DFT results

* (100) CaGe surface (P2_1/c, monoclinic): r2SCAN ionization potential 2.76 eV
* Be2NdPt3 (P6/mmm, hexagonal): r2SCAN shear modulus of elasticity 94 GPa, modulus of elasticity in tension 239 GPa
* (013) BCoTa surface (Pnma, orthorhombic): r2SCAN E_vac − EF 4.44 eV
* O3Ti2 (C2/c, monoclinic): r2SCAN+U+rVV10 heat of formation -3.15 eV per atom; vs measured: O3Ti2 (R-3c): formation enthalpy -1521.6 kJ/mol (298 K)
* AsFSrZn (P4/nmm, tetragonal): the study of doping limits (r2SCAN, against HSE06's band edges) n-type dopability limit below the conduction-band minimum (CBM) 0.26 eV
* ThMnB2 (Pnma): r2SCAN magnetic moment 0.00 Bohr magnetons per atom
* Ba8O24Ta4Zr3 (I4/mmm, tetragonal): r2SCAN heat of formation -3.40 eV per atom
* GdIn31O48 (P2): r2SCAN heat of formation -1.90 eV per atom
* Mg4P6Rh6Ru (Im-3m, cubic): PBEsol calculated energy band gap 0.00 eV
* alpha-ThSi2-type LaSi2 (I4_1/amd, tetragonal), compare: mixture: LDA volume in the local-density approximation 20.58 Å³ per atom, E_f (LDA) -0.717 eV per atom; vs measured: formation enthalpy -44.4 kcal/mol (298 K)
* CO2 (Cmce, orthorhombic), nitrogen dopant on an oxygen site: the study of a defect (r2SCAN+rVV10, against HSE06's band edges) energy of formation of the defect with the Fermi energy at the gap centre, in the growth limit that favours it 3.84 eV
* Ag2CsI3 (Cmcm, orthorhombic): HSE06 calculated direct gap Eg^dir 3.31 eV, calculated band gap with SOC 3.04 eV
* As4Ba2SiSn (C2/c, monoclinic): r2SCAN shear modulus of elasticity 23 GPa, modulus of elasticity in tension 58 GPa
* In2Se3 (Fddd, orthorhombic): r2SCAN+rVV10 theoretical density 5.99 g/cc, decomposition energy ΔEd (compound minus competing phases) 20 meV/atom, cohesive energy per atom 3.33 eV per atom; vs measured: In2Se3 (P63/mmc): density 5.67 g/cm³; In2Se3 (phase not stated): cohesive energy 3.05 eV per atom (heats of formation)
* La2MgO4 (Cmce, orthorhombic): HSE06 heat of formation -3.26 eV per atom
* (102) ordered In0.75Ga0.25N surface (I-42m, tetragonal): r2SCAN+rVV10 surface energy 1.81 J m-2